r2SCAN meta-GGA predicts that Hf1 Mo1 Si6 Ti1 (No. 3) has a DOS within ~0.2 eV of EF of 0.248 states/eV per atom. DFT (PBEsol) gives Co4 Fe1 Mn1 Ni2 (No. 156) (under biaxial strain of +2% in the (0001) plane, other dimensions fixed) a net spin moment of 1.10 μ_B/atom. HSE06 hybrid DFT predicts that O8 P2 Pb2 Sr1 (No. 166) has a theoretical VBM–CBM gap of 5.42 eV. PET-OMAD-S (machine-learned potential) gives ordered ZrAs1.25P0.75 (No. 6) (strained +2.25% in shear between [010] and [100]) a strain energy of 3.216 meV/atom and a shearing stress of 2.550 GPa. DFT (PBE) predicts that Co4 Si7 V4 (No. 139) has a lattice constant a of 12.20 Å and a lattice parameter c of 4.871 Å. rSCAN predicts that Co1 O6 Ru1 V2 (No. 146) (under biaxial strain of +2% in the (0001) plane, other dimensions fixed) (remark: doubtful) has a DOS within ~0.2 eV of EF of 0.500 states/eV per atom, a spin polarization near the Fermi level of 100 % and a maximum site-projected spin moment of 2.560 μ_B. rSCAN gives a sheet of ScSbSe2Te (+1% biaxial strain in its plane) (remark: doubtful) an ionization potential (IP) of 6.37 eV. revPBE predicts that O4 Ti1 W1 (No. 65) has a softest optical mode frequency at q = 0 (negative if unstable) of 142.3 cm-1. r2SCAN meta-GGA predicts that ordered Cd0.5Hg0.25Zn0.25Te (No. 156) (P3m1 ordered phase, 40% dissimilar pairs) has an energy relative to the P3m1 ordering with 20% unlike pairs of 0.982 meV/atom. DFT (PBEsol) predicts that Cs2SnF6 (Fm-3m) has a softest optical mode frequency at q = 0 (negative if unstable) of 31.50 cm-1, an average high-frequency dielectric constant of 2.134, a direction-averaged n(0) of 1.461 and a birefringence Δn (ne − no) of 0.000. DFT (PBE) gives hcp platinum (No. 194) (remark: doubtful) a DOS within ~0.2 eV of EF of 1.942 states/eV per atom. PET-OMat-S (machine-learned potential) predicts that TaNiGe2Si2 (F222) has an E_f of 0.01 eV/atom. PBE+D3 predicts that ordered CsSnCl1.5Br1.5 (No. 115) has a CBM effective mass of 0.15 mₑ. revPBE gives C3 Ge1 Si4 (No. 8) (-0.75% strain applied along the [010] axis) a theoretical VBM–CBM gap of 0.00 eV. PBE+D3 predicts that ordered In0.25Ga0.75Te0.25Se0.75 (No. 156) (remark: doubtful: the gap is so narrow that the bands may be inverted) has a hole effective mass mh* harmonically averaged over directions of 0.093 mₑ. SCAN predicts that C3 Hf1 N3 Zr5 (No. 8) (remark: doubtful: it includes the strain energy of another functional's geometry) has an E_f of -1.58 eV/atom.